DFT results

[r2SCAN meta-GGA] ordered Mg0.75Cd0.25O (Pm-3m, #221): calculated Eg (direct) = 3.877 eV
[DFT (PBEsol)] iridium triantimonide (Im-3, #204): Hill-averaged Poisson ratio = 0.255, isotropic aggregate VP = 4.585 km s⁻¹, speed of sound (shear waves, polycrystal) = 2.630 km s⁻¹, θD from the mean sound velocity = 297.6 K; vs experimental value: longitudinal speed of sound = 4675 m/s (skutterudite, 298 K, ultrasonic), transverse speed of sound = 2717 m/s (skutterudite, 298 K, ultrasonic), Debye temperature = 303 K (skutterudite)
[DFT (PBEsol)] GeSiCSn (P3m1): volume = 17.7 Å3/atom
[DFT (PBEsol)] ordered Cd0.5Zn0.5O (P3m1, #156): volume = 14.0 Å3/atom
[revPBE] GeSi7 (P-4m2), -3% biaxial strain in the (001) plane, other dimensions held: softest optical mode frequency at q = 0 (negative if unstable) = 97.15 cm⁻¹
[r2SCAN meta-GGA] ordered GaSe0.5S0.5 (P3m1, #156): calculated Eg (direct) = 1.579 eV
[HSE06 hybrid DFT] In3GaP2As2 (R3m, #160): calculated Eg (direct) = 0.609 eV
[DFT (PBEsol)] A15 Nb3Au, +4.5% uniaxial strain along [110]: mass per unit volume = 11.28 g/cm³, ⟨dNN⟩ = 2.665 Å, minimum first-shell distance around Nb = 2.571 Å, maximum distance from Nb to its first-shell neighbors = 3.300 Å, mean transverse strain ε_trans = -1.534 %
[PBE+D4] GaS, sheet, +1.5% uniaxial strain in its plane, at right angles to a shortest lattice vector: E_strain = 1.641 meV/atom, uniaxial stress (tension positive) = 1.233 N/m
[DFT (PBE)] MgZnSSe (Pmm2, #25), +1% uniaxial strain along [001]: low-frequency dielectric constant = 8.5
[r2SCAN meta-GGA] ordered ZnSe0.5Te0.5 (Pm, #6): harmonic average of the effective mass of holes over crystal directions = 0.254 mₑ
[optB88-vdW] TiGaCl6 (R3, #146) (remark: doubtful): harmonic average of the effective mass of holes over crystal directions = 2.350 mₑ
[HSE06@PBE] Ga5AlN6 (P3m1, #156), -1% biaxial strain in the (0001) plane: calculated energy gap = 3.52 eV
[DFT (PBEsol)] CaHgAsI (Pmm2, #25): electron effective mass = 0.27 mₑ
[DFT (PBEsol)] Cr3V2N5 (R-3m, #166), at 15 GPa: calculated energy gap = 0.00 eV
[PW91] Sr2ZrPbO6 (Amm2): calculated energy gap = 0.97 eV
[MACE-MPA-0 (machine-learned potential)] Sc2SiO5 (Cmc21): volume = 11.7 Å3/atom
[HSE06 hybrid DFT] SmYO2F2 (R3m, #160): magnetization M = 0.83 μ_B/atom
[GFN1-xTB (tight binding)] 4H-carborundum, +1.2% biaxial strain in the (0001) plane: calculated energy gap = 2.44 eV; vs experimental value: unstrained SiC (4H, P63mc): band gap = 3.3 eV (indirect)
[MACE-MPA-0 (machine-learned potential)] GdLaRu4Si4 (Cmmm, #65): volume = 17.5 Å3/atom
[SCAN] aluminum chloride oxide (Pmmn, #59) (remark: doubtful): harmonic average of the effective mass of holes over crystal directions = 1.793 mₑ
[PBE+D4] ordered AlAs0.2Sb0.8 (R3m, #160), +1% biaxial strain in the (0001) plane: calculated energy gap = 0.40 eV
[WC] TaNb2CN2 (C2, #5) (remark: doubtful: it includes the strain energy of another functional's geometry): formation energy per atom = -1.01 eV atom⁻¹
[DFT (PBE)] PtNi3Si4 (P21, #4), +4.5% uniaxial strain along [001], other dimensions held: density of states N(E) averaged over approximately EF ± 0.4 eV = 0.311 states/eV per atom, uniaxial stress (+ tensile, − compressive) = 8.865 GPa